With r²SCAN+rVV10, we obtain for a surface Ru atom (bonded to 6 Al and 4 Ru, and to C of the adsorbate; 0.1 Å above the adsorbate-free surface's top heavy atom; one of 2 alike) beside reacted Cr(CO)6 (split into C5CrO5 (on Al and Ru) and CO (on Al and Ru)) on bare RuAl(110) (coverage 1.00 per nm²) (remark: other products may be lower) a shortest bond length Ru-Al of 2.55 Å, a longest bond length Ru-Al of 2.67 Å, a shortest bond length Ru-Ru of 2.90 Å, a longest bond length Ru-Ru of 3.07 Å and a bond length Ru-C (to the adsorbate) of 2.13 Å.